First-principles data

formula  symmetry  functional  bulk elastic modulus [GPa]
KCoPO₄·H₂O  Pc  r2SCAN+U  53
MnTh2CN2  Immm  r²SCAN  186
CaPd₆TiSe₂S₆  R3̄  r²SCAN  95
LuV₂O₆  P1̄  r2SCAN+U  110
Zr₆MnRu₃Ga₂O₂  R3̄m  r²SCAN  173
RbLi(NO₃)₂  Pc  r²SCAN  16
Co₄GeSi  Pbam  PBEsol  230
ScCrF₆  Fm3̄m  r2SCAN+U  110
TiV₃N₄  Cmmm  r²SCAN  278
BeAlAsTe  R3m  r2SCAN+rVV10  68
MgBe₂H₆  P2₁  r²SCAN  28
Gd2RuO5  Pnma  r²SCAN  139
NiInO₃  Cmcm  r2SCAN+U  179
CeLu₂MgN₄  Cmmm  r²SCAN  163
CuAsF₆  R3̄  r²SCAN  18
Li7Ti2S6  R-3  r²SCAN  57
KLiO2  C2/m  r²SCAN  47
Fe₇Al  Pm3̄  r²SCAN  154
Ra₂Ba₄Au₃Sb₃  P3̄m1  r2SCAN+rVV10  36
LiMnCoSb  F-43m  r²SCAN  110
Mn3CuAl2Ge2  P-4m2  r²SCAN  103
RbK₃(SeS)(CO₃)  P3m1  r²SCAN  21
TaFe₄P₂  P4₂/mnm  r²SCAN  199
Co8NiPd  P4/m  r²SCAN  194